First-principles data

* monoclinic SrTaP₂O₈ [C2/m], (001) in-plane biaxial strain of +1%: HSE06 computed Eg 0.0 eV